Simulation summary

- Ni₂Pt₃Ru in No. 12: PBEsol N(E) within ~0.4 eV of EF 1.496 states/eV per atom, spin polarisation near the Fermi level -12.08 %, maximum atom-resolved spin moment 0.525 μB
- rock-salt scandium phosphide, substitutional Si impurity at the P site, 1 out of 16: PBEsol N(E) within ~0.4 eV of EF 0.203 states/eV per atom
- osmium trioxide in No. 221, substitutional H impurity at the O site, 1 out of 24: PBEsol (remark: doubtful) N(E) within ~0.4 eV of EF 0.414 states/eV per atom
- Hf₂Si₂PI in No. 99: PBEsol N(E) within ~0.4 eV of EF 0.286 states/eV per atom